tetragonal LaIr2Al2 (space group P4/nmm) by DFT-r2SCAN -> formation energy -1.0 eV per atom
Ra2CoNbO6 (space group I4/mmm) by r2SCAN+U -> formation energy -2.7 eV per atom
AcAsTe (space group Pnma) by DFT-r2SCAN -> formation energy -1.5 eV per atom
rhombohedral NaPdF6 (space group R-3) by r2SCAN+rVV10 -> formation energy -1.7 eV per atom